At the LAK on r2SCAN geometries level, an In atom (bonded to 5 O; 2.68 Å from the defect) at interstitial H (charge -1; as a hydroxyl; nearest metals In at 2.7 Å, In at 2.7 Å, In at 2.7 Å, In at 2.8 Å and Ga at 3.1 Å) in amorphous multicomponent oxide with In, Ga and Zn cations in a mole ratio of 3:1:1 (remark: such values missed their lab check, which had only other elements; a learned potential made the glass; metals trap two of the electrons, and in HSE06 such forms are almost never as stable as charge +1; includes a lasting rearrangement of the glass) shows a nuclear quadrupole interaction constant C_Q(¹¹⁵In) of 263 MHz.
At the DFT (r2SCAN) level, an In atom (bonded to 5 O; to 6 O without the defect; 2.45 Å from the defect) at an O vacancy (charge +2; the missing O was bonded to 2 In and 2 Zn; nearest metals Zn at 2.3 Å, Zn at 2.4 Å, In at 2.5 Å, In at 2.6 Å and Zn at 2.9 Å) in amorphous In-Zn-O with In:Zn = 1:3 (remark: such values missed their lab check, which had only other elements; a learned potential made the glass) shows a nuclear quadrupole interaction constant C_Q(¹¹⁵In) of -214 MHz and an asymmetry ηQ of the quadrupole coupling tensor of 0.85.
At the HSE06 on r2SCAN geometries level, an In atom (bonded to 6 O; 3.62 Å from the defect) at an O vacancy holding one H (charge +1; as H on metal; the missing O was bonded to 4 In; nearest metals In at 2.2 Å, In at 2.2 Å, In at 2.4 Å, In at 2.6 Å and In at 3.6 Å) in amorphous In-Ga-O with In:Ga = 2:1 (remark: such values missed their lab check, which had only other elements; a learned potential made the glass) shows a nuclear quadrupole interaction constant C_Q(¹¹⁵In) of -168 MHz.
According to DFT (r2SCAN), an In atom (bonded to 6 O at 2.05 to 2.30 Å) in amorphous multicomponent oxide with In, Ga and Zn cations in a mole ratio of 1:2:1 (defect-free, quenched sample 7) (remark: such values missed their lab check, which had only other elements; a learned potential made the glass) has a nuclear quadrupole interaction constant C_Q(¹¹⁵In) of -204 MHz and an asymmetry ηQ of the quadrupole coupling tensor of 0.31.